First-principles data

compound  functional  remark  thermochemical threshold energy at 0 K [eV]
dissociative (e,2e) reaction of gas-phase ReH leading to H⁺ and atomic Re  B2GP-PLYP-D3(BJ)//ωB97X-D3(BJ)  not checked against measurements  15.61
the gas-phase dissociative ionization e⁻ + MoH(CO) → Mo(CO) + H⁺ + 2 e⁻  r2SCAN-D4//ωB97X-D3(BJ)  not checked against measurements  16.30
gas-phase electron-impact dissociative ionization IrH$_{2}$F + e⁻ → H⁺ + IrHF + 2e⁻  PBE0-D3(BJ)//ωB97X-D3(BJ)  not checked against measurements; a ground state's spin is unsure  16.72
gas-phase ion-pair formation e⁻ + FeCpCl(CO)2 → FeCpCl(CO)⁻ + CO⁺ + e⁻  r2SCAN-D4//ωB97X-D3(BJ)  not checked against measurements; the double hybrid and the other functionals disagree; a ground state's spin is unsure  13.61